Computed values

Within r2SCAN+rVV10, (0001)-oriented wurtzite Al₀.₆₇Sc₀.₃₃N between shorted (111)-oriented platinum electrodes (8 cation planes thick, ordered alloy with zigzag chains of the rarer cation, fcc Pt strained to fit the film, abrupt single-domain model, with 2/3 N added for each outermost cation at its top interface) (remark: not checked against measurements; an electrode reconstructed) is found to have a difference in electron barrier height averaged over both contacts (upward minus downward polarisation) of -0.21 eV, an energy difference between the two polarisation directions (upward minus downward) of -0.72 J/m^2 and a first-order estimate of the voltage applied to the top electrode for equal stability of both polarities of 0.34 V.
the W/o-Hf₀.₅Zr₀.₅O₂/W stack in short circuit ((001)-oriented Pca2_1 film, (110)-oriented metal) (8 cation planes thick, ordered alloy, bcc W strained to fit the film, abrupt single-domain model, polarization counted from cubic fluorite, with 1/2 O removed and 1/2 N added for each outermost cation at its top interface) was studied in r2SCAN+rVV10 (remark: not checked against measurements), where its difference in electron barrier height averaged over both contacts (upward minus downward polarisation) equals -0.42 eV, its energy difference between the two polarisation directions (upward minus downward) equals 0.08 J/m^2 and its first-order estimate of the voltage applied to the top electrode for equal stability of both polarities equals -0.07 V.
Within LDA on r2SCAN+rVV10 geometries, a shorted capacitor of polar (Pca21) Hf0.5Zr0.5O2 (111) between Ru(0001) electrodes (6 cation planes thick, ordered alloy, hcp Ru strained to fit the film, abrupt single-domain model, polarization counted from cubic fluorite, with 1/4 O added for each outermost cation at its top interface) (remark: not checked against measurements) is found to have a difference in electron barrier height averaged over both contacts (upward minus downward polarisation) of -0.07 eV and an energy difference between the two polarisation directions (upward minus downward) of -0.33 J/m^2.
Within r2SCAN+rVV10, a shorted capacitor of wurtzite Al0.67Sc0.33N (0001) on Ti-ended TiN(111) and under Ru(0001) (8 cation planes thick, ordered alloy with zigzag chains of the rarer cation, rock-salt TiN and hcp Ru strained to fit the film, abrupt single-domain model) (remark: not checked against measurements; the bottom electrode is strained by up to 5.6%) is found to have a difference in electron barrier height averaged over both contacts (upward minus downward polarisation) of -0.52 eV, an energy difference between the two polarisation directions (upward minus downward) of -1.38 J/m^2 and a first-order estimate of the voltage applied to the top electrode for equal stability of both polarities of 0.62 V.
(0001)-oriented wurtzite Al₀.₆₇Sc₀.₃₃N between shorted (111)-oriented aluminum electrodes (8 cation planes thick, ordered alloy with zigzag chains of the rarer cation, fcc Al strained to fit the film, abrupt single-domain model, with 1/3 F added for each outermost cation at its top interface) was studied in TASK on r2SCAN+rVV10 geometries (remark: not checked against measurements; an electrode reconstructed), where its difference in electron barrier height averaged over both contacts (upward minus downward polarisation) equals -0.73 eV.
a shorted capacitor of tetragonal (P4mm) KNbO3 (001) between Al(001) electrodes (16 cation planes thick, ending in NbO2 below and KO above, fcc Al strained to fit the film, abrupt single-domain model) was studied in PBEsol on r2SCAN+rVV10 geometries (remark: not checked against measurements; an electrode reconstructed; sensitive to the k-mesh; carriers spilled into the film in r2SCAN+rVV10, so barriers and fields reflect a pinned band edge, not the interface), where its difference in electron barrier height averaged over both contacts (upward minus downward polarisation) equals -0.13 eV.
the Mo/o-Hf₀.₅Zr₀.₅O₂/Mo stack in short circuit ((001)-oriented Pca2_1 film, (110)-oriented metal) (8 cation planes thick, ordered alloy, bcc Mo strained to fit the film, abrupt single-domain model, polarization counted from cubic fluorite, with 1/2 O removed and 1/2 N added for each outermost cation at its top interface) was studied in TASK on r2SCAN+rVV10 geometries (remark: not checked against measurements), where its difference in electron barrier height averaged over both contacts (upward minus downward polarisation) equals 0.01 eV.
a short-circuited TiN(111)/Al₀.₆₇Sc₀.₃₃N(0001)/TiN(111) capacitor with a wurtzite film and Ti-terminated electrodes (8 cation planes thick, ordered alloy with zigzag chains of the rarer cation, rock-salt TiN strained to fit the film, abrupt single-domain model, with 2/3 N added for each outermost cation at its top interface) was studied in r2SCAN+rVV10 (remark: not checked against measurements; the electrode is strained by up to 5.6%; an electrode reconstructed), where its difference in electron barrier height averaged over both contacts (upward minus downward polarisation) equals -0.59 eV, its energy difference between the two polarisation directions (upward minus downward) equals -1.71 J/m^2 and its first-order estimate of the voltage applied to the top electrode for equal stability of both polarities equals 0.77 V.